r2SCAN+rVV10 gives Li2TaNbO6 [R3, #146] (R3 ordered phase, 40% dissimilar pairs) (remark: doubtful: it includes the strain energy of another functional's geometry) a ΔE relative to the R3 ordered structure (70% unlike pairs) of 121.6 meV/atom.